Computed values

A F-for-O substitution in zirconium tungstate (P2₁3, cubic) (Wyckoff position 4a (0.48, 0.48, 0.48)) was studied in r2SCAN with HSE06 band edges, where its number of unpaired electrons per defect of charge +1 equals 0.00 and its number of unpaired electrons per defect of charge 0 equals 1. TiNb₄S₈ (P6₃/mmc, hexagonal) was studied in DFT-r2SCAN, where its minimum niobium–sulfur bond distance d_min equals 2.45 Å and its minimum titanium–sulfur bond distance d_min equals 2.45 Å. The complex formed by a Mg-for-Ga substitution and a C-for-As substitution in cubic gallium arsenide was studied in DFT-r2SCAN, where its pair binding energy (positive = bound) for C_As⁻ + Mg_Ga⁻ ⇌ (C_As-Mg_Ga)²⁻ equals -0.11 eV. Within r2SCAN+rVV10, the (110) facet of Ag₂Ga₂TeSe₃ (C2, monoclinic) (Ag-terminated, with Se beneath, from the bulk band edges) is found to have a conduction band minimum below the vacuum level of 4.69 eV.